First-principles data

HSE06 hybrid DFT predicts that ordered Hf0.5Zr0.5Zn (P4/mmm, No. 123) has a computed band gap of 0.00 eV.

r2SCAN meta-GGA predicts that Al3 Au1 Sc2 (R-3m, No. 166) has a computed band gap of 0.00 eV.

HSE06 hybrid DFT gives ordered Mg0.5Cd0.25Hg0.25Te (P3m1, No. 156) (+2% biaxial strain parallel to (0001)) a computed band gap of 1.24 eV.

GGA-PBEsol gives La1 Na1 Se4 Sr2 (P2/m, No. 10) a computed band gap of 1.41 eV.